Simulation summary

formula & case & functional & remark & result \\
\hline
α-cristobalite SiO2(101) with 4.9 single silanols per nm² & band of the C-C stretch of CH bonded to two C and Hf (the lower in wavenumber of 2 such; 2 modes per cell) at the reacting site after the step O-H* + HfCp2Cl2 → O-Hf(C5H5)2Cl* + HCl, 1.6 nm² cell & rev-vdW-DF2 & not checked against measurements; the product may have lower forms & absolute IR intensity A per cell (E-field perpendicular to the surface) 1.6 km/mol \\
Si(001)-2×1 surface without adsorbates & band of the wag of AsH2 bonded to Si (one mode per cell) at the reacting site after the step AsH3(g) → AsH2* + H* (at the two atoms of one dimer (bare Si and bare Sn)), 2.4 nm² supercell & GGA-PBEsol & not checked against measurements; the product may have lower forms; rough, from few k-points & integrated IR absorption intensity per cell, summed over both in-plane polarisations 61 km/mol \\
SH/H-terminated Ge(100)-(2×1) (one of each per dimer, all SH on the same side of the dimer row) & band of the bend of GeH bonded to three Ge (2 modes per cell) at the reacting site before the step S-H* + MoO2Cl2 → S-MoO2Cl* + HCl, 1.3 nm² supercell & r2SCAN+rVV10 & not checked against measurements & absolute IR intensity A per cell (E-field perpendicular to the surface) 0.1 km/mol \\
β-Si3N4(0001) with 6.0 NH2 and 6.0 NH per nm² & band of the antisymmetric N-H stretch of weakly hydrogen-bonded NH2 bonded to Si (4 modes per cell) at the reacting site before the step N-H* + HfCl4 → N-HfCl3* + HCl, 1.5 nm² cell & rev-vdW-DF2 & not checked against measurements & absolute IR intensity A per cell (E-field perpendicular to the surface) 15 km/mol \\
amorphous InGaZnO4 with 6.9 OH per nm² & band of the rock of SiH2 bonded to two O (mixed with the skeletal bend at SiH2 bonded to two O; one mode per cell) at the reacting site after the step O-H* + O-SiH2(NEt2)* → (O)2SiH2* + HNEt2 (earlier: SiH2(NEt2)2 binds at O-H and loses NEt2 as HNEt2), 1.2 nm² cell & GGA-PBEsol & not checked against measurements; one small patch, and a learned potential made the glass; the product may have lower forms; rough, from few k-points & integrated IR absorption intensity per cell, summed over both in-plane polarisations 140 km/mol \\
pristine Mo(110) slab & band of the C-C stretch of CH bonded to two C and Mo (mixed with the bend of CH bonded to two C and two Mo; the 3rd highest in wavenumber of 3 such; one mode per cell) at the reacting site after the step C5H5* → C5H4* + H* (earlier: Cp is adsorbed alone), 1.1 nm² supercell & GGA-PBEsol & not checked against measurements; the product may have lower forms & absolute IR intensity A per cell (E-field perpendicular to the surface) 4.5 km/mol \\
pristine Ru(0001) slab & band of the skeletal bend at Si bonded to three C and three Ru (mixed with the symmetric Ru-Si stretch of Si bonded to three C and three Ru; Ru-C stretch of CH3 bonded to Ru and Si; one mode per cell) at the reacting site after the step SiHMe3 → SiMe3* + H*, 1.0 nm² supercell & r2SCAN+rVV10 & not checked against measurements; the product may have lower forms & absolute IR intensity A per cell (E-field perpendicular to the surface) 6.4 km/mol \\